We ran DFT-r2SCAN on titanium mononitride in Fm-3m (constant hydrostatic P = 4 GPa, tension ∥ [111], other σ_ij relaxed, σ and ε referenced to the state under P alone) and found that its interatomic distance of the most elongated Ti-N neighbor pair at 12.5% strain in tension is 2.165 Å and its interatomic distance of the most elongated Ti-N neighbor pair at 15% strain in tension is 2.179 Å.